Formula	Symmetry	System	Theory	Remark	Work function [eV]
Au3Ag6In2	C2/m	(001) surface, 10.1 Å film	r2SCAN meta-GGA	-	4.2
MoPd2	Cmcm	(100) surface, 12.3 Å film	DFT-LDA	-	5.2
ScPd4Ga2Al	R-3m, No. 166	(10-10) facet, 3.8 Å film	HSE12	-	3.9
RuIr8	-	(110) film, about 12 Å thick ({100} on the underlying cubic axes), with Au for the outermost Ir	HISS	-	5.1
CsAsH	C2/m, No. 12	(010) facet, 14.1 Å film	DFT-LDA	-	2.6
CrAl3	-	(0001) film, about 9 Å thick, with In for the outermost Al	MS0	doubtful	4.1
AuCuIn	I4mm, No. 107	(110) facet, 9.6 Å film	r2SCAN meta-GGA	-	4.5
SrPtAuSn2	-	(100) film, about 9 Å thick (on the ordered crystal's own axes), with In for the outermost Sn	mBEEF	-	4.0
CaAuInGa	C2/m, No. 12	(100) facet, 5.2 Å film	BEEF-vdW	-	3.4
CuAsSe	Pnma, No. 62	(100) facet, 17.4 Å film	GGA-PBEsol	-	4.4
Ir4Rh5	I4/mmm, No. 139	(100) facet, 8.1 Å film	r2SCAN meta-GGA	-	4.6
V5MnRu4	P4/mmm, No. 123	(110) facet, 8.3 Å film	GGA-PBEsol	-	4.8
La5Zn4Al	P4/mmm, No. 123	(110) facet, 10.4 Å film	HSE06 hybrid DFT	-	2.9
Ag2NiGaF8	Cmmm, No. 65	(010) facet, 11.1 Å film	r2SCAN meta-GGA	-	7.3
LuCuAs2	P4/nmm, No. 129	(100) facet, 7.6 Å film	mBEEF	-	4.3
GaSnBi	I4mm	(100) surface, 12.0 Å film	WC	-	4.0